DFT results

According to rev-vdW-DF2//r²SCAN+rVV10, the removal of one surface atom as HfF4(g) on restructured pre-fluorinated m-HfO2(-111) carrying F, after O-to-F exchange of 1.5 O nm⁻² at 2 F per O removed (1.31 nm² cell) (remark: not checked against measurements; a rebuilt layer, which a real surface needn't reach; an upper bound) has a removal energy of the most easily removed site found, with surface species providing any ligands of 2.22 eV.
At the rev-vdW-DF2//r²SCAN+rVV10 level, the removal of one surface atom as GeH(g) on initially bare Si0.5Ge0.5(100), with buckled dimers (p(2×2)), after adsorbing 4.9 HCl per nm² (1.23 nm² cell) (remark: not checked against measurements; a rebuilt layer, which a real surface needn't reach; an upper bound; one random arrangement of the alloy) shows a removal energy of the most easily removed site found, with surface species providing any ligands of 4.94 eV.
At the HISS level, a vacant oxygen site near the boundary between the Al2O3 overlayer and arsenic-terminated In0.5Ga0.5As(001) (3.6 Å into the amorphous Al2O3 from interface 1, the upper As-terminated (001) face of In0.5Ga0.5As against Al2O3, at a site bonded to 3 Al, Fermi level at the VBM of In0.5Ga0.5As, against O2 molecules) (remark: one site in one model; not checked against measurements) shows a formation energy (q = 0) of 7.09 eV.
According to LDA, a 4-layer WSe2 slab with the stacking sequence AbA BcB CbC BcB (sites lettered from the bottom, anions in capitals) (remark: not checked against measurements) has a distance between neighboring atomic planes at the interface of layers 1 and 2 from the bottom of 3.082 Å, a distance between neighboring atomic planes at the interface of layers 2 and 3 from the bottom of 3.073 Å and a distance between neighboring atomic planes at the interface of layers 3 and 4 from the bottom of 3.067 Å.